Nb5V3Au4 (P1); GGA-PBEsol; mean density of states in a window of roughly ±0.4 eV centred on E_F 0.953 states/eV per atom; shear modulus (VRH average) 45.48 GPa; aggregate Young's modulus Y (VRH) 126.2 GPa; max. Γ phonon freq. (computed cell) 254.9 cm-1; Poisson's ratio (Voigt–Reuss–Hill average) 0.388; v_L (polycrystal) 4.557 km s⁻¹
HfMoN2 (P-6m2); BEEF-vdW; mean density of states in a window of roughly ±0.4 eV centred on E_F 0.462 states/eV per atom